[DFT (PBEsol)] layered hexagonal phase of AlN containing zinc at 16.7% and titanium at 16.7% of the cation sites, constrained to stay flat, film constrained in plane to the (0001) net of the wurtzite phase, equibiaxial strain -3%, alloy modeled by one Al₃₂Zn₈Ti₈N₄₈ SQS (remark: not checked against measurements): lattice parameter a = 3.073 Å, unit-cell parameter c = 4.730 Å
[DFT (r2SCAN)] zinc-blende InP, oxygen–nitrogen complex (O_{P}–N_{P}), charge -1, C1 but nearly Cs symmetry, local vibrational mode: the 5th highest of 5: harmonic ¹⁴N → ¹⁵N isotope shift for the defect N atom = -9.1 1/cm
[LAK ΔSCF on r2SCAN geometries] amorphous indium gallium oxide with an atomic In:Ga ratio of 1:2, O atom (neighbours Ga at 1.81 Å (which has 4 O), Ga at 1.90 Å (5 O), In at 2.08 Å (5 O)), pristine structure from quench run 8 (remark: not checked against measurements; a learned potential made the glass): O 1s XPS binding energy shift vs. the mean over O atoms in the defect-free film = -0.19 eV
[binary-encounter-Bethe (BEB) theory on G0W0 levels//ωB97X-D3(BJ)] gaseous Mo(OMe)4, name: tetramethoxomolybdenum (remark: not checked against measurements; a ground state's spin is unsure): ⟨σ_ion v⟩ for Maxwellian electrons at kT_e = 2 eV = 1.2e-15 m³/s, ⟨σ_ion v⟩ for Maxwellian electrons at kT_e = 3 eV = 7e-15 m³/s, ⟨σ_ion v⟩ for Maxwellian electrons at kT_e = 5 eV = 3.8e-14 m³/s, ⟨σ_ion v⟩ for Maxwellian electrons at kT_e = 10 eV = 1.8e-13 m³/s
[rev-vdW-DF2//r2SCAN+rVV10] adsorbate-free Ge(001)-(2×1), reaction GeH3CH3(g) → GeH2CH3* + H* (dissociative adsorption) at neighbouring atoms of two dimers in one row (bare Ge and bare Ge), 2.56 nm² supercell (remark: not checked against measurements): energy of adsorption before reaction, with negative values for bound states = -0.45 eV, reaction energy ΔE, separated reactants → product = -1.20 eV
[optB88-vdW//rev-vdW-DF2] H(ads) on NiSi₂(111) (Si termination, PF₃ precoverage 1.7 nm⁻²), supercell area of 1.15 nm² (remark: the same calculation in rev-vdW-DF2 missed its lab check on clean surfaces; an adsorbed state may be short-lived): reaction energy of formation from gaseous H₂ = -0.32 eV, adsorption energy difference from the bare surface (positive if weaker) = -0.02 eV
[PBEsol ΔSCF on r2SCAN+rVV10 geometries] hydroxylated monoclinic ZrO₂(001) surface (7.5 bridging OH/nm²), Si atom (in C3H9Si; bonded to 3 C, and to O of the surface) of the adsorbed product of the step O-H* + SiMe3(NMe2) → O-SiMe3* + HNMe2, coverage = 0.93/nm2 (remark: not checked against measurements; the product may have lower forms): Si 2p3/2 BE shift relative to gas-phase TMSDMA (Si bonded to N and 3 C) = -0.43 eV
[LAK on r2SCAN geometries] amorphous indium zinc oxide with an atomic In:Zn ratio of 1:2, O atom (bonded to 2 In and 2 Zn; 2.75 Å from the defect) at an O vacancy (charge 0; the missing O was bonded to 3 In and 2 Zn; nearest metals Zn at 1.6 Å, In at 1.9 Å, In at 2.4 Å, Zn at 2.4 Å and In at 2.7 Å) (remark: such values missed their lab check; a learned potential made the glass; includes a lasting rearrangement of the glass): nuclear quadrupole coupling constant C_Q of ¹⁷O = 1.55 MHz
[HSE06-D3(BJ)//r2SCAN+rVV10] hydroxylated bixbyite In2O3(111), with 3.4 bridging OH per nm², reaction O-H* + ZrCl4 → O-ZrCl3* + HCl (first ligand exchange), 1.78 nm² cell (remark: not checked against measurements; includes a rearrangement of the surface): energy change on reactant adsorption (adsorbed minus separated) = -3.22 eV
[r2SCAN+rVV10] cluster of 4 Zn atoms on the clean Ta termination of θ-TaN(0001), no reaction with the surface (remark: this method missed its lab check; a larger cell may hold a lower, longer shape; the program warned about an electronic state; the slab's magnetism may be an artefact; the heaped form may be barely stable, or a saddle): energy of the non-flat (heaped or upright) geometry referenced to the flat-lying geometry = 1.29 eV
[r2SCAN ΔSCF on r2SCAN+rVV10 geometries] hydroxylated hexagonal La2O3(0001), with 10.0 OH per nm², F atom (in F5W; bonded to W; F-W 1.87 Å) of the adsorbed product of the step O-H* + WF6 → O-WF5* + HF, coverage 0.83 per nm² (remark: not checked against measurements; one of several forms of this termination; the surface is metastable, as it has a lower form; the product may have lower forms; a little less sure, as it converged slowly): F 1s binding energy minus that of F bonded to W in gaseous WF₆ = -4.95 eV, final-state contribution to the F 1s core-level shift relative to F bonded to W in gas-phase WF₆ = -1.21 eV
[RPBE//rev-vdW-DF2] formation of cyclo[CCH₂CH₂CHCCH₂CHCH]* and H* from cyclo[CCH₂CH₂CHCHCH₂CHCH]* on the Rh(100) facet: activation barrier relative to the adsorbed reactant = 0.37 eV
[DFT (PBEsol)] amorphous InGaZnO4 with 6.9 OH per nm², band of the Ga-O stretch of OH bonded to Ga (mixed with the bend of OH bonded to two Zn; the lower in wavenumber of 2 such; 2 modes per cell) at the reacting site before the step O-H* + HfCl4 → O-HfCl3* + HCl, 1.2 nm² cell (remark: one small patch, and a learned potential made the glass): bond length averaged over the stretching bonds = 1.829 Å
[rev-vdW-DF2] transition state of nitrogen in-diffusion at the (111) surface of molybdenum, 5.8×10¹⁴ N atoms/cm² adlayer (3 per cell), weakest-bound atom, others on the surface, between most stable sites at ≤ 2.15 Å and 2.15–4.3 Å depth: h_N above the clean-surface top atomic plane = -3.69 Å, minimum N–Mo interatomic distance = 1.95 Å, d(N–N) to the nearest other atom of the adlayer = 4.49 Å, net Bader charge of N = -1.34 e
[ωB97M-V//ωB97X-D3(BJ)] gas-phase dissociative electron attachment e⁻ + RhCp(CO)(NCMe) → RhCp(NCMe)⁻ + CO, NCMe: acetonitrile (remark: not checked against measurements): thermochemical threshold at 0 K = 0.46 eV
[PBEsol on r2SCAN+rVV10 geometries] free-standing (001) slab of polar orthorhombic (Pca21) ZrO₂ with 6 cation layers, polar along c, 1×2 in-plane supercell, 2 ion pairs adsorbed (OH⁻ on the positive side, H⁺ on the negative side), 1 substitutional beryllium on zirconium sites and 1 oxygen vacancy per 53 Å² supercell, dopants in the cation plane nearest the negative polar surface (remark: the same calculation in r2SCAN+rVV10 missed its lab check; includes a rearrangement of a face with the dopants in the middle): Be segregation energy relative to the film centre, negative when favourable = -1.209 eV per Be